Computed values

We ran r²SCAN on the F-43m phase of AlP with Se-for-P substitution at 6.25% of the P positions (doping level 1.5×10²¹ cm⁻³) (neutral dopants in a periodic supercell, undoped r2SCAN lattice parameters, without SOC) (remark: the same calculation in HSE06 missed its lab check) and found that its EF − E_VBM is 2.471 eV, its optical effective mass of the conduction electrons is 0.448 m_e and its plasma energy Ep without background dielectric screening is 2.16 eV.
We ran r²SCAN on an O atom (bonded to 1 Ga and 2 Zn; 3.09 Å from the defect) at interstitial H (charge -1; as a hydroxyl; nearest metals Zn at 2.4 Å, Zn at 2.5 Å, Ga at 2.6 Å, Zn at 2.7 Å and Ga at 3.2 Å) in amorphous Ga-Zn oxide (Ga:Zn = 1:2) (remark: such values missed their lab check; a learned potential made the glass; the structure isn't a minimum in HSE06; metals trap two of the electrons, and in HSE06 such forms are almost never as stable as charge +1; includes a lasting rearrangement of the glass) and found that its nuclear quadrupole coupling constant C_Q of ¹⁷O is 3.32 MHz and its EFG asymmetry parameter η is 0.45.
When the reaction Ni(CH3N(CH3)CH2C(CH3)O)* → Ni* + CH3N(CH3)CH2C(CH3)O* on Ni/Si-terminated NiSi(010) (axes b < a < c) is calculated with rev-vdW-DF2 (remark: this method missed its lab check; the barrier may be too low, as DFT didn't follow the whole path), the activation barrier relative to the adsorbed reactant is 0.67 eV.
We ran HSE06 on antimony-site indium (InSb) in stibnite Sb₂S₃ (Pnma) (substitutional on Wyckoff letter c (multiplicity 4), sulfur coordination number 5, mean neighbour distance 2.70 Å) and found that its shortest In–S bond length, q = 0 is 2.48 Å, its off-centre displacement of the In atom at charge 0 is 0.39 Å, its shortest In–S bond length, q = -2 is 2.88 Å and its off-centre displacement of the In atom at charge -2 is 0.47 Å.
When an O atom (neighbours Ga at 1.80 Å (which has 4 O), In at 2.06 Å (5 O), Zn at 2.19 Å (5 O)) in amorphous InGaZnO4 of low density (5.24 g/cm³) (defect-free, quenched sample 5, 1 eV broadening, energy scale calibrated to ZnO's measured peak) is calculated with r²SCAN with a full core hole (remark: such values missed their lab check; a learned potential made the glass), the onset energy of the oxygen K-edge NEXAFS spectrum at the 0.25 Mb level is 531.44 eV, the spectral centroid Ec of the oxygen K-edge absorption in the range 528 to 548 eV is 538.50 eV, the X-ray absorption peak energy Ep (O K edge, 1st of 3 peaks) is 533.7 eV, the O K-edge photoabsorption peak location (no. 2 of 3) is 537.3 eV and the E_peak (O K-edge absorption, peak 3 of 3) is 544.0 eV.
When the nitrogen interstitial (Nᵢ) in β-Ga₂O₃ (C2/m) (charge q = 0, spin moment 1 μB, n_def = 1×10²⁰ cm⁻³, orientationally averaged) is calculated with HSE06 (partly with r²SCAN force constants) + T-matrix and Boltzmann transport (remark: the same calculation in r2SCAN missed its lab check; leaves out scattering by the defect's spin or reorientation), the lattice thermal conductivity at room temperature with defect scattering from force-constant changes only (defect mass neglected) is 14.6 W/m·K.
When the iodine interstitial (Iᵢ) in Ni₃Al (Pm3̄m) (host Al forced off its site and replaced there by I, exposed to 1 bar I2 gas, compound formation suppressed) is calculated with PBEsol on rescaled r²SCAN geometries (remark: not checked against measurements; run without spin, though r2SCAN would give the crystal moments; the lowest interstitial has a host atom off its site, which may take a high barrier to reach; in the undisturbed crystal it would dissolve less, bind to vacancies much more strongly and perhaps move faster; the small cell strains the interstitial, raising its energy), the log10 of the iodine solubility (atoms per host atom) at 100 °C is -82.3, the log10 of the iodine solubility (atoms per host atom) at 400 °C is -47.2 and the log10 of the iodine solubility (atoms per host atom) at 800 °C is -30.8.
We ran PBEsol on Mg,Nb-codoped polar orthorhombic Hf₀.₅Zr₀.₅O₂ (Pca2₁) with 6.25% Mg and 12.5% Nb on the cation sites (fully relaxed, one Hf₁₃Zr₁₃Nb₄Mg₂O₆₄ SQS, uniform shift-across (SA) switching path through Pbcm, O passing through the cation planes) (remark: the same calculation in r2SCAN+rVV10 missed its lab check; real films switch at far lower fields) and found that its intrinsic Ec from the steepest slope of the path (forward) is 15.6 MV/cm and its Ec,int from the path's maximum slope, backward direction is 17.1 MV/cm.